## MnIr<sub>4</sub> (No. 87)
DFT (PBEsol) results
remark: not the ground state
transverse speed of sound in a polycrystal: 3.217 km/s
elastic Debye temperature: 445.0 K

## ZnIn2S4, Pb substituting for In (4-fold site) in a sheet, 1 in 8
r2SCAN meta-GGA results
lattice constant a: 3.859 Å
height between the outermost atoms: 9.742 Å
mean distance from the doped site to its 4 nearest neighbours: 2.741 Å
change in area per atom: -0.706 %